First-principles data

r²SCAN gives alpha-Si3N4 in P31c a Si–N nearest-neighbor distance of 1.72 Å. r2SCAN+rVV10 predicts that monoclinic CuSeO₃ in C2/m has a Se–O nearest-neighbor distance of 1.69 Å and a Cu–O nearest-neighbor distance of 1.91 Å. r2SCAN+rVV10 gives trigonal CdTc₂O₈ in P3̄m1 a Tc–O nearest-neighbor distance of 1.69 Å and a Cd–O nearest-neighbor distance of 2.25 Å. r²SCAN predicts that 2H delafossite YCuO₂ has a Cu–O nearest-neighbor distance of 1.81 Å and an Y–O nearest-neighbor distance of 2.28 Å. r2SCAN+rVV10 gives rhombohedral LuCl₃ in R3̄ a Lu–Cl nearest-neighbor distance of 2.58 Å. r2SCAN+rVV10 gives hexagonal SnAsSe₃ in P6₃mc an As–Se nearest-neighbor distance of 2.64 Å and a Sn–Se nearest-neighbor distance of 2.72 Å. r2SCAN+rVV10 predicts that monoclinic Mg₃Te₂Se in Cc has a Mg–Se nearest-neighbor distance of 2.58 Å and a Mg–Te nearest-neighbor distance of 2.77 Å. r²SCAN predicts that orthorhombic YRhGa in Pnma has a Rh–Ga nearest-neighbor distance of 2.60 Å and an Y–Rh nearest-neighbor distance of 2.84 Å. r²SCAN gives tetragonal YOF in P4/nmm an Y–O nearest-neighbor distance of 2.24 Å and an Y–F nearest-neighbor distance of 2.48 Å. r2SCAN+rVV10 gives monoclinic CaEuI₄ in P2/m a Ca–I nearest-neighbor distance of 3.13 Å and a Eu–I nearest-neighbor distance of 3.22 Å. r2SCAN+rVV10 predicts that triclinic Mn₃Sb₄(N₂H₄)₂(OH)₂S₈ in P1̄ has an O–H nearest-neighbor distance of 0.98 Å, a N–H nearest-neighbor distance of 1.02 Å, a Mn–O nearest-neighbor distance of 2.13 Å, a H–S nearest-neighbor distance of 2.35 Å and a Sb–S nearest-neighbor distance of 2.44 Å. r²SCAN predicts that tetragonal BeZnSn₂As₄ in I4̄ has a Be–As nearest-neighbor distance of 2.28 Å, a Zn–As nearest-neighbor distance of 2.45 Å and a Sn–As nearest-neighbor distance of 2.61 Å. r2SCAN+rVV10 gives orthorhombic Tl₂SrTiS₄ in Pmn2₁ a Ti–S nearest-neighbor distance of 2.27 Å, a Tl–S nearest-neighbor distance of 2.82 Å and a Sr–S nearest-neighbor distance of 2.88 Å. r2SCAN+rVV10 gives BaCaCuAl in R3m a Cu–Al nearest-neighbor distance of 2.51 Å, a Ca–Cu nearest-neighbor distance of 3.11 Å and a Ba–Al nearest-neighbor distance of 3.45 Å. r²SCAN predicts that Dy2CuGe4O12 in P-1 has a Ge–O nearest-neighbor distance of 1.73 Å, a Cu–O nearest-neighbor distance of 1.95 Å and a Dy–O nearest-neighbor distance of 2.25 Å. r²SCAN predicts that rhombohedral Ca₂Pt₃O₈ in R3̄m has a Pt–O nearest-neighbor distance of 2.03 Å and a Ca–O nearest-neighbor distance of 2.29 Å. r²SCAN predicts that monoclinic ZrMo₂O₈ in C2/c has a Mo–O nearest-neighbor distance of 1.68 Å and a Zr–O nearest-neighbor distance of 2.13 Å. r²SCAN predicts that SrMn7O12 in Im-3 has a Mn–O nearest-neighbor distance of 1.93 Å and a Sr–O nearest-neighbor distance of 2.66 Å. r²SCAN predicts that rhombohedral Nb₂GaC in R3m has a Nb–C nearest-neighbor distance of 2.18 Å and a Nb–Ga nearest-neighbor distance of 2.82 Å. r2SCAN+rVV10 predicts that orthorhombic Hg₄TeS₃ in Pmn2₁ has a Hg–S nearest-neighbor distance of 2.54 Å and a Hg–Te nearest-neighbor distance of 2.80 Å. r2SCAN+rVV10 gives Bi3SeCl7 in P3m1 a Bi–Cl nearest-neighbor distance of 2.74 Å and a Bi–Se nearest-neighbor distance of 2.81 Å. r2SCAN+rVV10 gives orthorhombic Hg₂PBr in Pmma a Hg–P nearest-neighbor distance of 2.41 Å and a Hg–Br nearest-neighbor distance of 2.77 Å. r²SCAN gives tetragonal Pt₅InP in P4/mmm a Pt–P nearest-neighbor distance of 2.44 Å and a Pt–In nearest-neighbor distance of 2.80 Å. r²SCAN predicts that CdZnS2 in P-4m2 has a Zn–S nearest-neighbor distance of 2.35 Å and a Cd–S nearest-neighbor distance of 2.53 Å. r²SCAN gives cubic CaYRhPd in F4̄3m a Ca–Pd nearest-neighbor distance of 2.98 Å, a Ca–Rh nearest-neighbor distance of 2.98 Å and an Y–Rh nearest-neighbor distance of 2.98 Å. r²SCAN gives 15R-ZnS a Zn–S nearest-neighbor distance of 2.33 Å. r2SCAN+rVV10 gives wurtzite InP an In–P nearest-neighbor distance of 2.55 Å. r²SCAN gives CePdTl in P-62m a Pd–Tl nearest-neighbor distance of 2.86 Å and a Ce–Pd nearest-neighbor distance of 3.11 Å. r2SCAN+rVV10 predicts that tetragonal Hg₃CdS₄ in I4̄2m has a Cd–S nearest-neighbor distance of 2.53 Å and a Hg–S nearest-neighbor distance of 2.55 Å. r2SCAN+U predicts that orthorhombic Bi₃FeO₆ in Cmc2₁ has a Fe–O nearest-neighbor distance of 1.87 Å and a Bi–O nearest-neighbor distance of 2.17 Å. r2SCAN+rVV10 gives Ag2Mg3Br8 in C2/m an Ag–Br nearest-neighbor distance of 2.60 Å and a Mg–Br nearest-neighbor distance of 2.64 Å. r²SCAN gives cubic Cr in Im3̄m a NN Cr–Cr separation of 2.56 Å.